Hg$_5$Ga$_2$Te$_8$ (I$\bar{4}$m2, tetragonal)
functional: r²SCAN+rVV10
shear modulus: 15 GPa
Young's modulus of elasticity: 39 GPa

NdTmTe$_3$ (Pnma, orthorhombic)
functional: r²SCAN+rVV10
average volume per atom: 31.5 Å³/atom

Al$_8$SiO$_{14}$ (Pmc2$_1$, orthorhombic)
functional: harmonic phonons in HSE06 (as a correction to r²SCAN's)
HSE06-calculated single-axis √⟨u²⟩ of O at T = 298 K: 0.074 Å
O-projected mean phonon frequency ⟨ω⟩ from HSE06: 530 1/cm

NaY$_2$F$_7$ (R$\bar{3}$m, rhombohedral)
functional: DFT-r2SCAN
B$_0$: 65 GPa